- a-GaZnO (Ga:Zn = 5:1), H atom (neighbours Ga at 1.63 Å (which has 4 O), Ga at 2.08 Å (4 O); nearest O at 2.34 and 2.38 Å) at an O vacancy holding one H (charge -1; as H on metal; the missing O was bonded to 2 Ga and 2 Zn; nearest metals Zn at 1.6 Å, Ga at 1.8 Å, Ga at 2.1 Å, Zn at 2.2 Å and Ga at 3.2 Å): DFT (r2SCAN) (remark: such values missed their lab check, which had only other elements; a learned potential made the glass; metals trap two of the electrons) quadrupole coupling C_Q of ²H 0.053 MHz, field-gradient asymmetry η 0.39